DFT results

RbIn3Mo12Se5S7 [Pm] by r2SCAN+rVV10 -> density 6.11 g/cm³, energy above competing phases 36 meV/atom, cohesive energy 4.78 eV/atom
ZrAl [P63/mmc] by r2SCAN -> density 5.14 g/cm³, energy above competing phases 0 meV/atom, cohesive energy 5.18 eV/atom, states at Fermi level 0.42 per eV per atom; vs measured: ZrAl (Cmcm): density = 5.02 g/cm³ (X-ray density, Guinier X-ray diffraction)
Gd3IrTe2 [I4/mmm] by r2SCAN+rVV10 -> density 9.06 g/cm³, cohesive energy 5.53 eV/atom, states at Fermi level 0.519 per eV per atom
Cu11O3 [C2/c] by r2SCAN -> density 7.29 g/cm³, energy above competing phases 74 meV/atom, cohesive energy 3.93 eV/atom, states at Fermi level 0.14 per eV per atom